Task: estimate the r²SCAN with half a core hole result for an O atom (of a hydroxyl; neighbours Ga at 1.87 Å (which has 4 O), In at 2.26 Å (6 O); H at 0.983 Å; 0.98 Å from the defect) at interstitial H (charge +1; as a hydroxyl; nearest metals Ga at 2.4 Å, Ga at 2.6 Å, In at 2.7 Å, In at 2.8 Å and Ga at 2.9 Å) in amorphous InGaZnO₄ generated with a cooling rate of 270 K/ps (remark: such values missed their lab check; a learned potential made the glass).
Answer: shift in the O K-edge absorption threshold with respect to the same atom without the defect 2.22 eV and defect-induced shift of the same atom's O K-edge absorption centroid 1.49 eV

Task: estimate the r²SCAN with half a core hole result for an O atom (of a hydroxyl; neighbours Zn at 2.05 Å (which has 4 O), In at 2.16 Å (6 O), In at 2.16 Å (6 O); H at 1.015 Å; 1.01 Å from the defect) at interstitial H (charge +1; as a hydroxyl; nearest metals Zn at 2.2 Å, Zn at 2.3 Å, In at 2.7 Å, In at 2.7 Å and In at 2.8 Å) in amorphous mixed oxide of indium, gallium and zinc in the atomic proportions 4:1:1 (remark: such values missed their lab check; a learned potential made the glass; includes a lasting rearrangement of the glass).
Answer: shift in the O K-edge absorption threshold with respect to the same atom without the defect 1.50 eV and defect-induced shift of the same atom's O K-edge absorption centroid 1.55 eV